DFT results

With r2SCAN+rVV10, we obtain for m-phase ZrO<sub>2</sub> (P21/c) containing yttrium at 3.12% and tantalum at 3.12% of all cations (stress-free, one quasi-random Zr30YTaO64 cell) an average dynamical charge of Y, Born (transverse) of 3.98 e, an average dynamical charge of Zr, Born (transverse) of 5.30 e, an average dynamical charge of Ta, Born (transverse) of 6.29 e and an average dynamical charge of O, Born (transverse) of -2.65 e.
Calculations on Y,Si-codoped t-ZrO<sub>2</sub> (P42/nmc) with 6.25% Y and 3.12% Si on the cation sublattice and 1.56% of O sites vacant for charge compensation (stress-free, one quasi-random Zr29Y2SiO63 cell) with r2SCAN+rVV10 yield an average dynamical charge of Y, Born (transverse) of 3.99 e, an average dynamical charge of Zr, Born (transverse) of 5.40 e, an average dynamical charge of Si, Born (transverse) of 3.35 e and an average dynamical charge of O, Born (transverse) of -2.67 e.